| crystal | system | method | remark | soft-mode frequency along a [cm-1] | soft-mode frequency along b [cm-1] | soft-mode frequency along c [cm-1] | soft-mode share of the ionic permittivity along a | soft-mode share of the ionic permittivity along b | soft-mode share of the ionic permittivity along c |
|---|---|---|---|---|---|---|---|---|---|
| rutile TiO2 | (001) film at +2% biaxial strain, space group I-4, the ideal rutile cell's axes a ≤ b | LDA | the same calculation in r2SCAN+rVV10 missed its lab check; its symmetry isn't settled; r2SCAN+rVV10 missed a lab check of how strain shifts anatase's soft mode; undoped rutile TiO2 comes out much too soft | 108 | 108 | 110 | 0.31 | 0.31 | 0.99 |
| Ba-doped SrTiO₃ perovskite (3 Ba replacing Sr per 4 f.u.) | lowest in energy of the configurations tested, no applied stress, space group Pm, referred to pseudocubic axes a ≤ b ≤ c | LDA | the same calculation in r2SCAN+rVV10 missed its lab check; a lower form of the perovskite cell exists; the cell is polar, so this may be a frozen ferroelectric's response; omits the quantum motion that keeps real SrTiO3 non-polar | 96 | 95 | 95 | 0.58 | 0.16 | 0.16 |
| rock-salt MgO | (001) film at -1% biaxial strain, space group I4/mmm, pseudocubic axes a ≤ b | LDA | the same calculation in r2SCAN+rVV10 missed its lab check; r2SCAN+rVV10 missed a lab check of how strain shifts anatase's soft mode | 447 | 447 | 389 | 1 | 1 | 1 |
| Al-doped, O-deficient anatase TiO₂ (2 Al_Ti + 1 V_O in 16 f.u.) | one SQS supercell relaxed to zero stress, P1 symmetry, parent anatase axes, a ≤ b | LDA | the same calculation in r2SCAN+rVV10 missed its lab check | 286 | 461 | 358 | 0.09 | 0.07 | 0.37 |
| anatase cell of 8 TiO₂ units with 1 Y and 1 Ta occupying Ti positions | lowest in energy of the arrangements tried, cell shape and volume relaxed, space group P1, parent anatase cell axes with a ≤ b | PBEsol | the same calculation in r2SCAN+rVV10 missed its lab check; the cell is polar, so this may be a frozen ferroelectric's response | 126 | 130 | 264 | 0.20 | 0.18 | 0.20 |
| perovskite SrHfO3 with 2 Ba for Sr in 8 formula units | one quasi-random cell, stress-free, space group P21/m, pseudocubic axes a ≤ b ≤ c | LDA | the same calculation in r2SCAN+rVV10 missed its lab check | 129 | 124 | 202 | 0.19 | 0.16 | 0.23 |
| Ruddlesden-Popper form of Ca₂TiO₄ | P42/ncm phase under +2% (001) epitaxial strain, Ruddlesden-Popper aristotype axes chosen so that a ≤ b | PBEsol | the same calculation in r2SCAN+rVV10 missed its lab check; r2SCAN+rVV10 missed a lab check of how strain shifts anatase's soft mode | 50 | 50 | 180 | 0.85 | 0.85 | 0.15 |
| rock-salt MgO with 2 Be for Mg in 16 formula units | lowest arrangement found, stress-free, space group Cc, pseudocubic axes a ≤ b ≤ c | PBEsol | the same calculation in r2SCAN+rVV10 missed its lab check | 388 | 347 | 350 | 0.37 | 0.12 | 0.12 |